First-principles data

Q: What does r2SCAN ΔSCF on r2SCAN+rVV10 geometries give for a surface Ti atom (bonded to H and 7 Si, and to C and Ga of the adsorbate; level with the adsorbate-free surface's top heavy atom) beside reacted GaEt3 (split into C4H10Ga (on Si and Ti) and C2H5 (on Si and Ti)) on clean (001)-oriented C54 TiSi2 surface (0.64 nm⁻² coverage) (remark: its lab check passed, but had no case like this; the thin slab distorts; the surface is metastable, as it has a lower form; its calibration, in a metal, may not carry over; other products may be lower)?
A: The Ti 2p3/2 XPS peak position on a Fermi-referenced binding-energy scale calibrated with one measured line is 453.83 eV.

Q: What does PBEsol ΔSCF on r2SCAN geometries give for a Ti atom (bonded to 5 N at 2.05 to 2.15 Å and 1 O at 2.21 Å; in the electrode's outer plane) in a stack of TiN(001)–amorphous Ta2O5–TiN(001) junction (remark: atoms' shifts narrowly missed their lab check; one small model of the interface)?
A: The Fermi-level-referenced Ti 2p3/2 binding energy (calibrated with one measured line) is 455.76 eV, the Ti 2p BE shift vs. the electrode-interior average is 0.20 eV, the Ti 2p BE shift due to initial-state effects, relative to the average BE inside the electrode is 0.21 eV and the final-state component of the Ti 2p CLS (vs. mean line in the electrode interior) is -0.01 eV.

Q: What does PBEsol ΔSCF on r2SCAN+rVV10 geometries give for a surface Ti atom (bonded to 5 O, and to O of the adsorbate; 1.2 Å below the adsorbate-free surface's top heavy atom) beside the adsorbed product of the step MoO2Cl2 → MoO2Cl* + Cl* on bare rutile TiO2(110) (coverage 0.87 per nm²) (remark: its lab check passed, but had no case like this; its calibration, in a metal, may not carry over; the product may have lower forms; less sure for a transition metal in a compound)?
A: The Ti 2p3/2 core-electron binding energy (CEBE) from the adsorbate-free substrate's vacuum level on a scale anchored to one measured line is 463.53 eV.

Q: What does PBEsol ΔSCF on r2SCAN+rVV10 geometries give for a surface Ti atom (bonded to 3 N; level with the surface's top heavy atom; one of 12 alike) of bare TiN(111), ending in Ti (remark: its lab check passed, but had no case like this; its calibration, in a metal, may not carry over)?
A: The Ti 2p3/2 XPS peak position on a Fermi-referenced binding-energy scale calibrated with one measured line is 453.94 eV.

Task: estimate the HSE06 ΔSCF on r2SCAN+rVV10 geometries result for a Ti atom (bonded to 3 O and 5 C) of gaseous trimethoxo(pentamethylcyclopentadienyl)titanium (Ti(C5Me5)(OMe)3) (isolated, in vacuum) (remark: its calibration, in a metal, may not carry over; less sure for a transition metal in a compound).
Answer: EB(Ti 2p3/2) (E_vac = 0, calibrated to one experimental line) 461.47 eV

Q: What does r2SCAN ΔSCF give for a Ti atom (bonded to 5 N at 2.01 to 2.24 Å and 1 O at 2.19 Å; in the electrode's outer plane) in a stack of m-phase HfO2(010) film between TiN(001) contacts (remark: atoms' shifts narrowly missed their lab check; one small model of the interface; the stack has a lower, rebuilt form)?
A: The Fermi-level-referenced Ti 2p3/2 binding energy (calibrated with one measured line) is 455.14 eV and the Ti 2p BE shift vs. the electrode-interior average is 0.05 eV.

Task: estimate the HSE06 ΔSCF on r2SCAN+rVV10 geometries result for a Ti atom (bonded to 4 Cl, and to O of the surface) of intact adsorbed TiCl4 on hydroxylated (-111) surface of monoclinic HfO2 with 2.3 terminal and 2.3 bridging OH groups per nm² (0.76 nm⁻² coverage) (remark: its lab check passed, but had no case like this; its calibration, in a metal, may not carry over; a bond of the surface opens; less sure, as electrons probably drifted into a level that the hole pulls down; less sure for a transition metal in a compound).
Answer: Ti 2p3/2 core-electron binding energy (CEBE) from the adsorbate-free substrate's vacuum level on a scale anchored to one measured line 463.24 eV

Q: What does r2SCAN ΔSCF give for the mean line of the regular Ti atoms inside the electrode in a stack of TiN(001)–amorphous ZrO2–TiN(001) junction (remark: one small model of the interface; the stack has a lower, rebuilt form)?
A: The Fermi-level-referenced Ti 2p3/2 binding energy (calibrated with one measured line) is 455.13 eV.